* In<sub>4</sub>GaAlN<sub>6</sub> (Cm, #8), under uniaxial strain of -2% in the [001] direction: GFN1-xTB (tight binding) E<sub>strained</sub> − E<sub>unstrained</sub> 1.413 meV/atom, σ (uniaxial, tension positive) -1.437 GPa
* NaH (Fm-3m, #225), -2.25% isotropic strain within the (001) plane: PBE+D4 E<sub>strained</sub> − E<sub>unstrained</sub> 2.656 meV/atom, mean in-plane stress σ<sub>∥</sub> (positive = tensile) -1.361 GPa
* Ti<sub>5</sub>V<sub>2</sub>C<sub>2</sub>N<sub>5</sub> (R3m, #160), biaxially strained by +3% in the (0001) plane, cell otherwise fixed: PET-OMAD-S (machine-learned potential) E<sub>strained</sub> − E<sub>unstrained</sub> 31.63 meV/atom, mean in-plane stress σ<sub>∥</sub> (positive = tensile) 16.96 GPa
* CdHgTe<sub>2</sub> (P3m1, #156), under uniaxial strain of -1% in the [11-20] direction: r2SCAN E<sub>strained</sub> − E<sub>unstrained</sub> 0.461 meV/atom, σ (uniaxial, tension positive) -0.391 GPa
* Zn<sub>3</sub>In<sub>2</sub>S<sub>6</sub> (P3m1, #156), under uniaxial strain of +1.5% in the [1-100] direction: r2SCAN+D3(BJ) E<sub>strained</sub> − E<sub>unstrained</sub> 1.213 meV/atom, σ (uniaxial, tension positive) 1.250 GPa
* Mg<sub>2</sub>ZnO<sub>3</sub> (I4/mmm, #139), +1.5% shear deformation between [001] and [110]: rigid-ion Morse (force field) E<sub>strained</sub> − E<sub>unstrained</sub> 0.729 meV/atom, shearing stress (τ) 1.662 GPa
* Cd<sub>4</sub>Te<sub>3</sub>Se (P-43m, #215), +1.5% isotropic strain within the (111) plane: PBE+D3(BJ) E<sub>strained</sub> − E<sub>unstrained</sub> 2.988 meV/atom, mean in-plane stress σ<sub>∥</sub> (positive = tensile) 0.961 GPa
* B3 AlSb, +3% isotropic strain within the (111) plane: PBEsol E<sub>strained</sub> − E<sub>unstrained</sub> 17.83 meV/atom, mean in-plane stress σ<sub>∥</sub> (positive = tensile) 3.141 GPa